First-principles data

[r2SCAN+SOC] iron germanide (Fe5Ge) (P-3m1): MAE/V = 1.41 MJ/m³, magnetocrystalline anisotropy energy = 0.13 meV per magnetic atom, μ₀H_K = 1.7 T, κ (magnetic hardness) = 0.64, theoretical (BH)_max = 871 kJ/m³, spin magnetization = 2.09 T
[r2SCAN+SOC] magnesium zinc manganese fluoride (MgZnMnF6) (P-31c): MAE/V = -0.14 MJ/m³, magnetocrystalline anisotropy energy = -0.093 meV per magnetic atom
[r2SCAN+SOC] Fr2Mn3S4 (Ibam): MAE/V = 0.22 MJ/m³, magnetocrystalline anisotropy energy = 0.11 meV per magnetic atom
[r2SCAN+SOC] strontium indium chromium fluoride (SrIn2CrF8) (P-1): MAE/V = 0.33 MJ/m³, magnetocrystalline anisotropy energy = 0.38 meV per magnetic atom, μ₀H_K = 3.2 T, κ (magnetic hardness) = 2.51, theoretical (BH)_max = 13 kJ/m³, spin magnetization = 0.26 T
[r2SCAN+SOC] Mn2WGe (Pmmm): MAE/V = 5.88 MJ/m³, magnetocrystalline anisotropy energy = 1.0 meV per magnetic atom
[r2SCAN+SOC] CsMnIO6 (P312): MAE/V = 0.069 MJ/m³, magnetocrystalline anisotropy energy = 0.065 meV per magnetic atom
[r2SCAN+SOC] lanthanum chromium silicide (LaCrSi) (Pnma): MAE/V = 0.21 MJ/m³, magnetocrystalline anisotropy energy = 0.088 meV per magnetic atom
[r2SCAN+SOC] VNi14Cu intermetallic (P4/mmm): MAE/V = -0.15 MJ/m³, magnetocrystalline anisotropy energy = -0.012 meV per magnetic atom, spin magnetization = 0.51 T